Calculated properties

crystal; space group; theory; result
La2Rh3PtP4; P-4m2; r²SCAN; Pt-site μ_spin magnitude (incl. SOC) 0.19 μB
UPCl10; P-1; r2SCAN+rVV10; "U-site μ_spin magnitude (incl. SOC) 0.99 μB; total ms (with SOC) 0.93 μB per formula unit"
K4NpTa3O12; Im-3m; r²SCAN; "Np-site μ_spin magnitude (incl. SOC) 1.64 μB; total ms (with SOC) 1.88 μB per formula unit"
ScHf2Ga2; P4/mbm; r²SCAN; "Sc-site μ_spin magnitude (incl. SOC) 0.24 μB; total ms (with SOC) 0.96 μB per formula unit"
rubidium barium platinum oxide (RbBa2PtO4); I4/mmm; r²SCAN; Pt-site μ_spin magnitude (incl. SOC) 0.25 μB
K3NpBr6; P21/c; r2SCAN+U; "Np-site μ_spin magnitude (incl. SOC) 3.65 μB; total ms (with SOC) 3.88 μB per formula unit"
Y7FeI12; R-3; r2SCAN+rVV10; "Fe-site μ_spin magnitude (incl. SOC) 0.75 μB; total ms (with SOC) 1.00 μB per formula unit"
uranium gold silicide (UAuSi); P-6m2; r²SCAN; U-site μ_spin magnitude (incl. SOC) 2.35 μB